Compound; Space group; System; Method; Density of states within about 0.2 eV of the Fermi level [states/eV per atom]; Largest spin moment on one atom [μB]; Largest orbital moment on one atom, in size [μB]; measured
B2 ZnMn; Pm-3m; on the lattice of TaMn; r2SCAN+SOC; 0.494; 3.798; 0.002; unstrained Mn0.50Zn0.50 (alloy, β1, CsCl type, Pm-3m): ordered moment = 3.4 μB (for Mn, canted, total Mn moment, neutron diffraction)